Calculated properties

La8Ge5Bi in I-4, Si substituting for Ge (site 1 of 2), 1 in 10 by DFT (LDA) -> DOS near E_F (about ±0.4 eV) 0.624 states/eV per atom
BaCaZn in P4/mmm, Sr substituting for Ba, 12.5% Sr by DFT-r2SCAN -> DOS near E_F (about ±0.4 eV) 0.851 states/eV per atom
LiSr2RuO6 in Fm-3m, point defect Li_Ru^0, supercell size: 40 atoms, reference: pure elements by LAK (remark: doubtful: it includes the strain energy of another functional's geometry) -> formation energy E_f 8.05 eV
Fe5SbAs3 in Imm2 by DFT-r2SCAN -> volume 15.5 A^3/atom
HfPd3Al2 in P-3m1 by DFT-r2SCAN -> DOS near E_F (about ±0.4 eV) 0.429 states/eV per atom
FeGaGe in Fddd, point defect Sn_Ge, sublattice concentration 1/12 by DFT-r2SCAN (remark: doubtful) -> substitution energy E_sub 0.27 eV
TiNb3S8 in P-3m1 by HSE06+D3(BJ) -> DOS near E_F (about ±0.4 eV) 0.338 states/eV per atom
SrV2O6 in C2/c, (001) surface plane, film thickness 11.2 Å by DFT-HSE06 -> calculated bandgap 4.29 eV